Calculated properties

Task: estimate the r2SCAN+rVV10 result for K2NpBr6 (P-31m, No. 162).
Answer: effective valence band density of states (300 K) 6.4e+20 cm⁻³, ΔE to next VB (same spin) 0.00 eV and energy spacing ΔE between the α- and β-spin valence-band tops 0.66 eV

Task: estimate the r²SCAN result for SrRu2Ga5 (Immm, No. 71).
Answer: computed band gap 0.00 eV

Task: estimate the r²SCAN result for Hf2RhIrAs2 (Pm, No. 6).
Answer: valence-band separation Ev1 − Ev2 0.00 eV

Q: What does r2SCAN+rVV10 give for Tl2Ge3Br8 (C2/m)?
A: The me*[010] is 0.42 m₀, the me* (18° from [101]) is 0.71 m₀ and the me* (24° from [10−1]) is 0.99 m₀.

Task: estimate the r²SCAN result for Pd4ZnIn3 (P4/mmm, No. 123).
Answer: DOS at EF 0.33 per eV per atom

Q: What does r2SCAN+rVV10 give for NiPS4 (P-1, No. 2)?
A: The bulk modulus is 17 GPa.

Task: estimate the r2SCAN+rVV10 result for CeYTe3 (Cmcm, No. 63).
Answer: computed direct band gap 0.52 eV and computed E_gap with SO coupling 0.11 eV

Task: estimate the r²SCAN result for YInAl2 (P4/mmm).
Answer: L* (CIELAB colour) 86, redness (a*) -4, CIE b* 0.00 and C*ab 4

Q: What does r2SCAN+rVV10 give for K2CuCrSe4 (Fddd, No. 70)?
A: The net magnetic moment μ is 0.12 μB/atom.

Task: estimate the HSE06 result for RbBeVSe3 (Cmcm, No. 63).
Answer: computed band gap 1.23 eV

Q: What does HSE06 give for Cs5P2Br2 (Cmce, No. 64)?
A: The computed band gap is 0.60 eV.

Q: What does r2SCAN+rVV10 give for BaAg2SnTe3Se (P1)?
A: The bulk-to-shear modulus ratio is 2.41, the vl is 2.76 km s⁻¹, the transverse sound velocity is 1.43 km s⁻¹, the Debye sound velocity vD is 1.60 km s⁻¹, the θD is 150 K and the minimal lattice thermal conductivity (k_min) is 0.31 W/(m·K).